When rhombohedral RbBaH$_{3}$ (No. 148) is calculated with HSE06, the computed band gap is 3.80 eV.
When cubic Pa$_{3}$Sb (No. 221) is calculated with PBE, the density is 13.85 g/cm³, the cohesive energy is 6.24 eV/atom and the states at Fermi level is 1.99 per eV per atom.
We ran r2SCAN on rhombohedral plutonium monosulfide (No. 166) and found that its energy of formation is -2.18 eV per atom. Experiment gives PuS (Fm-3m) a formation enthalpy of -105 kcal/mol (298 K).
We ran DD-r²SCANH on orthorhombic aluminum oxide chloride (No. 59) and found that its computed band gap is 9.40 eV.